First-principles data

We ran PBEsol on Zr2AlC MAX phase (remark: without LO-TO splitting) and found that its highest zone-center phonon is 584 cm-1. We ran r2SCAN on L10 CoPt (space group P4/mmm) (-2.4% uniaxial strain along [110]) (remark: without LO-TO splitting) and found that its highest zone-center phonon is 218 cm-1. When Mn2Fe2Ni (space group I4mm, #107) (+0.5% uniaxial strain along [001]) is calculated with r2SCAN (remark: without LO-TO splitting), the highest zone-center phonon is 299 cm-1. We ran HSE06 on LaRhAs (space group I41md) (-2.25% biaxial strain in the (001) plane, other dimensions held) (remark: without LO-TO splitting) and found that its highest zone-center phonon is 265 cm-1. When Mg2Zn2SnSiO8 (space group C2/m, #12) is calculated with rigid-ion Morse (force field) (remark: without LO-TO splitting), the highest zone-center phonon is 833 cm-1. We ran r2SCAN on Ag2PbGeCl6 (space group R3) (remark: without LO-TO splitting) and found that its highest zone-center phonon is 265 cm-1. We ran HSE06 on CdHgZn2S4 (space group R3m, #160) (-1.5% uniaxial strain along [11-20]) (remark: without LO-TO splitting) and found that its highest zone-center phonon is 333 cm-1. We ran PBEsol on V7Al (space group Cmmm) (remark: without LO-TO splitting) and found that its highest zone-center phonon is 406 cm-1. We ran r²SCAN+D3(BJ) on Ba2H3Br (space group P-3m1, #164) (remark: without LO-TO splitting) and found that its highest zone-center phonon is 916 cm-1. We ran HSE06 on NiIn2 (space group I4/mcm, #140) (on the lattice of IrIn2) (remark: without LO-TO splitting) and found that its highest zone-center phonon is 176 cm-1. When ZnSeF (space group C2, #5) (+0.8% biaxial strain in the (001) plane) is calculated with PBEsol (remark: without LO-TO splitting), the highest zone-center phonon is 494 cm-1. When In5As4Sb (space group I-4) (+2.4% shear strain between [001] and [110]) is calculated with PBEsol (remark: without LO-TO splitting), the highest zone-center phonon is 218 cm-1.